First-principles data

| crystal | space group | case | functional | remark | mean electron mass [electron masses] |
|---|---|---|---|---|---|
| Mg2CdHg2Te5 | R3m | - | DFT-PBEsol | - | 0.05 |
| InAl2P2As | Cm | - | TASK | - | 0.33 |
| BaBeGeO4 | Cm, No. 8 | - | r²SCAN+D3(BJ)-ATM | - | 0.47 |
| InB3N3P | R3m | - | DFT-r2SCAN | - | 0.42 |
| Cd4ZnS4Se | R3m | - | AK13 | - | 0.26 |
| CsNbRb2Se3Te | Cm, No. 8 | - | DFT-PBEsol | - | 1.16 |
| MgPb3Se2Te2 | R3m, No. 160 | - | DFT-PBEsol | - | 0.20 |
| BaBeSbH | P3m1 | - | DFT-r2SCAN | - | 0.67 |
| NaAuS2 | P4/mbm | - | DFT-r2SCAN | - | 0.65 |
| PbBiO2F | P21/m | - | DFT-r2SCAN | - | 0.57 |
| CaZnHgF6 | Imm2 | - | DFT-PBEsol | - | 0.47 |
| MgCdI2 | P63/mmc | - | WC | doubtful | 0.42 |
| ordered Sc0.125Ga0.75Al0.125N | P-42m, No. 111 | - | DFT-PBEsol | - | 0.23 |
| LuNbO4 | P21/c, No. 14 | - | DFT-r2SCAN | doubtful | 0.70 |
| Be2SeTe | I-42d | - | OFR2 | doubtful | 0.35 |
| BiMg4N6Sb | Cm, No. 8 | - | DFT-PBEsol | - | 0.17 |
| Ba3Bi2Ca2O2 | P-4m2, No. 115 | - | vdW-DF3-opt2 | - | 0.19 |
| Au2GaBS4 | I-4 | - | DFT-r2SCAN | - | 0.15 |
| InSbSSe2 | P3m1 | - | DFT (LDA) | - | 0.18 |
| BaCaF4 | Cmc21 | - | vdW-DF-C09 | - | 0.61 |
| LiMgO2Rb | C2/m, No. 12 | - | r²SCAN+D3(BJ)-ATM | - | 0.42 |
| CdGeK2S4 | I-4, No. 82 | - | DFT-HSE06 | - | 0.35 |
| BGa2P3 | P3m1, No. 156 | - | DFT-PBEsol | - | 0.38 |
| ordered Rb0.5K0.5CaAs | P4mm, No. 99 | - | TASK | - | 0.93 |
| Ag3RbSeTe | P3m1, No. 156 | - | DFT-PBEsol | - | 0.57 |
| K2Pt3Se4 | Fmmm, No. 69 | - | vdW-DF3-opt2 | doubtful: it relaxed to a cell whose proportions differ from the given one's by over 8% | 0.50 |
| BeCu2I4 | I-42m | - | DFT-r2SCAN | - | 0.26 |
| GaLaOS2 | Pca21, No. 29 | - | DFT-r2SCAN | - | 1.46 |
| CdAlAsO | Pca21 | - | optPBE-vdW | - | 0.10 |
| AuGaSe2O8 | C2/m | - | HLE16 | - | 0.63 |
| Li3P2Y | P-3m1, No. 164 | - | mBEEF | - | 0.34 |
| BGaNP | P3m1, No. 156 | -3.6% biaxial strain parallel to (0001) | LAK | - | 0.25 |